- TaPt2 (Immm): DFT-PBEsol electronic density of states near the Fermi level (within about 0.2 eV) 0.503 states/eV per atom, mean Fermi velocity ⟨v$_F$⟩ 6.282 10⁵ m/s, G$_H$ 122.4 GPa, isotropic Young's modulus in the Voigt–Reuss–Hill (VRH) scheme 321.2 GPa, Drude plasma energy ħω_p averaged over directions 6.137 eV, ⟨ρλ⟩ (orientational average) 9.207 10⁻¹⁶ Ω m²
- Al$_4$Ni$_3$Ag (Cmmm): DFT-PBEsol softest optical mode frequency at q = 0 (negative if unstable) 91.19 cm-1, λ$_e$-ph 0.311, mean free path l$_e$ of conduction electrons at 300 K 12.55 nm
- MgZrGa2 (P4/mmm): DFT (LDA) K$_0$ 101 GPa
- VSTe (R$\bar{3}$m): HSE06+D3(BJ) (remark: without LO-TO splitting) highest optical phonon frequency at Γ 374 cm-1
- ordered Cd$_{0.2}$Zn$_{0.8}$S$_{0.2}$Te$_{0.8}$ (I$\bar{4}$): PBE0-1/3 theoretical minimum vertical band gap 3.260 eV, G$_H$ 24.13 GPa, isotropic Young's modulus in the Voigt–Reuss–Hill (VRH) scheme 62.69 GPa, single-crystal elastic constant C11 79.00 GPa, single-crystal elastic constant C12 35.27 GPa, single-crystal elastic constant C13 41.59 GPa
- InGe (P4/mmm): DFT-r2SCAN ΔE$_f$ 0.31 eV/atom
- ZnMgGeS$_4$ (I$\bar{4}$), -2.4% uniaxial strain along [110]: optB88-vdW theoretical band-gap energy 2.05 eV
- MoTaS$_3$Te (P3m1), +2% biaxial strain in the (0001) plane: HSE06+D3(BJ) net magnetization 0.14 μB per atom